Task: estimate the PET-OMAD-S (machine-learned potential) result for Hf<sub>2</sub>RuRh (space group Fm-3m).
Answer: shear modulus (Hill average) 49.85 GPa, Young's modulus (Hill average) 137.4 GPa, elastic constant C11 227.5 GPa, elastic constant C12 168.7 GPa, elastic constant C44 71.05 GPa and Poisson's ratio (Hill average) 0.378

Q: What does HSE06 give for CdAlSbTe (space group Cm)?
A: The computed band gap is 1.70 eV.

Task: estimate the r²SCANh result for AlTe (aluminum monotelluride) (space group R-3m) (biaxially strained by +1.5% in the (0001) plane).
Answer: computed band gap 1.66 eV

Task: estimate the HSE06 result for B<sub>5</sub>N<sub>4</sub>As (space group I-4) (in the unit cell of B<sub>5</sub>N<sub>4</sub>P).
Answer: computed smallest direct gap 4.600 eV

Q: What does HSE06 give for CaMg<sub>3</sub>Se<sub>4</sub> (space group Cm)?
A: The computed smallest direct gap is 3.484 eV.

Task: estimate the HSE06+D3(BJ) result for Sn<sub>2</sub>ZrSe<sub>5</sub>Te (space group Cm) (remark: doubtful).
Answer: computed band gap 0.22 eV

Task: estimate the HISS result for Ta<sub>2</sub>HfSnSe<sub>8</sub> (space group C2/m).
Answer: computed band gap 0.00 eV

Task: estimate the MACE-MPA-0 (machine-learned potential) result for Na<sub>2</sub>H<sub>2</sub>ClF<sub>3</sub> (space group Pm).
Answer: lowest optical phonon at the zone centre (negative if imaginary) 52.60 cm⁻¹